First-principles data

OFR2 gives a neutral In vacancy (site 2 of 5) in In5AsSb4 (space group Cm) (30-atom cell, from the pure elements) (remark: doubtful: it includes the strain energy of another functional's geometry) a defect formation energy of 2.8 eV. r2SCAN+rVV10 predicts that the neutral point defect $\mathrm{Se_{S}}$ (next to 4 Cd) in MgCd$_{3}$S$_{2}$Se$_{2}$ (space group No. 38) (32 atoms per supercell, pure elements as reference) has a defect formation energy of 0.3 eV. r2SCAN gives the neutral point defect $\mathrm{V_{Ge}}$ (next to 2 Si and 2 Sn) in Sn$_{5}$Ge$_{3}$Si$_{4}$ (space group No. 1) (24 atoms per supercell, pure elements as reference) (remark: doubtful) a defect formation energy of 1.3 eV. SevenNet-l3i5 (machine-learned potential) predicts that the neutral point defect $\mathrm{Ni_{Cu}}$ in Ni$_{7}$Cu$_{2}$ (space group No. 162) (27-site supercell, μ_Ni at the Ni-rich limit) has a defect formation energy of 0.1 eV. BEEF-vdW predicts that the neutral point defect $\mathrm{V_{In}}$ (next to 4 Sb and 2 Te) in In$_{2}$SbTe (space group No. 123) (32 atoms per supercell, pure elements as reference) (remark: doubtful: it includes the strain energy of another functional's geometry) has a defect formation energy of 0.7 eV. PET-OMAD-S (machine-learned potential) predicts that the neutral point defect $\mathrm{Zr_{i}}$ in BaZrIr (space group No. 129) (24 atoms per supercell, pure elements as reference) has a defect formation energy of 2.3 eV. HSE06 gives the neutral point defect $\mathrm{Si_{i}}$ in Sc$_{8}$Si$_{3}$Te$_{4}$Se (space group No. 166) (32 atoms per supercell, pure elements as reference) (remark: doubtful: it includes the strain energy of another functional's geometry) a defect formation energy of 2.8 eV. SOGGA gives the neutral point defect $\mathrm{Zn_{Ti}}$ (site 2 of 5) in Ti$_{12}$ZnGa$_{3}$ (space group No. 123) (32 atoms per supercell, pure elements as reference) (remark: doubtful: it includes the strain energy of another functional's geometry) a defect formation energy of 0.1 eV.